formula & system & method & remark & electron affinity [eV] \\
\hline
indium(III) chloride & two-dimensional (2D) nanosheet & BLYP & - & 4.52 \\
ZrSSe & two-dimensional (2D) nanosheet, +2% biaxial strain in its plane & optB86b-vdW & doubtful & 5.26 \\
GeSnCl$_{4}$ & two-dimensional (2D) nanosheet, on the lattice of CdSnCl4 & HSE03 & - & 4.24 \\
In$_{5}$GaSe$_{6}$ & two-dimensional (2D) nanosheet, +1% biaxial strain in its plane & PBE+rVV10L & doubtful & 4.37 \\
ScSbSe$_{2}$Te & two-dimensional (2D) nanosheet & PBE & doubtful & 4.28 \\
ZrPtSe4 & sheet & PBE & - & 4.96 \\
In$_{4}$AlGaS$_{6}$ & two-dimensional (2D) nanosheet & PBE & doubtful & 4.26 \\
InGaSe2 & sheet, on the lattice of InGaS2 & HSE06@PBE & doubtful & 3.42 \\
calcium iodide & two-dimensional (2D) nanosheet & r²SCAN+D3(BJ) & - & 2.68 \\
Bi3SbSe2Te4 & sheet, +1.5% biaxial strain in its plane & PBEsol & doubtful & 5.02 \\
PbSb$_{2}$Se$_{2}$Te$_{2}$ & two-dimensional (2D) nanosheet & LDA & doubtful & 5.36 \\
MgHgCl$_{4}$ & two-dimensional (2D) nanosheet & PBE & - & 4.57 \\
tin selenide & two-dimensional (2D) nanosheet, +1% biaxial strain in its plane & HSE03 & doubtful: the k-points may have missed a band edge, or a crossing of bands & 3.32 \\
In3GaSe3S & sheet, +1.5% biaxial strain in its plane & MS2 & - & 4.56 \\
SrPbPCl & sheet & PBE0@PBE & doubtful & 3.90 \\
Mo$_{4}$S$_{6}$TeSe & two-dimensional (2D) nanosheet, -1.5% biaxial strain in its plane & PBE & doubtful & 4.30 \\
MoTe2 & sheet & PBEsol & - & 3.74 \\
GeO & sheet & PBEsol & - & 3.50 \\
Sb$_{2}$Se$_{2}$Te & two-dimensional (2D) nanosheet, +2.25% uniaxial strain in its plane, at right angles to a shortest lattice vector, other dimensions held & PBE & - & 4.94 \\
arsenic trioxide & two-dimensional (2D) nanosheet & HSE06 & - & 1.78 \\
WMoSe$_{3}$Te & two-dimensional (2D) nanosheet & PBEsol & doubtful & 3.98 \\
Ge2SSe & sheet, +1.2% biaxial strain in its plane & PBE & - & 3.38 \\
As2Se3 & sheet, -1.6% uniaxial strain along a shortest lattice vector & HSE06@PBE & - & 3.49 \\
tin monoxide & two-dimensional (2D) nanosheet, -0.5% biaxial strain in its plane & PBE & - & 2.79 \\
boron arsenide & two-dimensional (2D) nanosheet & PBE+D3(BJ) & - & 4.15 \\
Al$_{2}$BN$_{3}$ & two-dimensional (2D) nanosheet, -1% biaxial strain in its plane & PBE+D3 & - & 1.51 \\
MoSeTe & two-dimensional (2D) nanosheet & PBEsol & doubtful & 4.26 \\
HfZrS$_{4}$ & two-dimensional (2D) nanosheet & PBE & - & 5.22 \\
Pt$_{3}$TeS$_{2}$Se$_{3}$ & two-dimensional (2D) nanosheet, -1% biaxial strain in its plane & PBEsol & - & 4.26 \\
WMo2S6 & sheet, +0.8% biaxial strain in its plane & HSE06@PBE & - & 3.73 \\
cadmium iodide & two-dimensional (2D) nanosheet & HSE06 & - & 3.61 \\
SnGeSSe & two-dimensional (2D) nanosheet & PBEsol & doubtful & 3.87 \\